DFT results

ωB97X-D3(BJ) (ωB97X-V for some structures) gives the reaction of WH(O)F3 with H2 to form WH2(O)F2 and HF in the gas phase an activation entropy at 298 K and 1 bar (from separated reactants, singlet path) of -115.9 J/(mol K) and a zero-point contribution to the activation enthalpy (from separated reactants, singlet path) of 13.8 kJ/mol.

r2SCAN+rVV10 + transition-state theory with a kT/h prefactor predicts that a Si dangling bond back-bonded to three Si atoms near the HfO2/Si(001) interface (0.7 Å into the Si from interface 2, the lower (001) face of Si against HfO2, total charge 0, reaction: Si-H + NH3 → Si-NH2 + H2) (remark: one path at one site in one model; an end point may not be fully relaxed; more than one step, with one saddle converged; the products have a lower arrangement; not checked against measurements) has a log10 of the zero-point-corrected reverse rate per second (at 125 °C) of -2.4 and a log10 of the zero-point-corrected reverse rate per second (at 400 °C) of 4.1.

HSE06 on r2SCAN+rVV10 geometries gives polar orthorhombic (Pca21) ZrO2 with Mg on 3.12% of the cation sites and Ta on 6.25% of the cation sites (stress-free, one quasi-random Zr29Ta2MgO64 cell, lowest unconstrained path found for polarization reversal in 32 formula units) (remark: not checked against measurements) a switching barrier of 33.4 meV per formula unit.

HISS predicts that gallium on the aluminum site near the Al2O3/Al0.25Ga0.75N(0001) interface (depth 4.8 Å in a-Al2O3 from interface 1 with the Ga face (0001) of Al0.25Ga0.75N, site with 4 O neighbours) (remark: one site in one model; the same calculation in HSE06 missed its lab check) has a transition level above valence band of Al0.25Ga0.75N (0/-2) of 4.32 eV.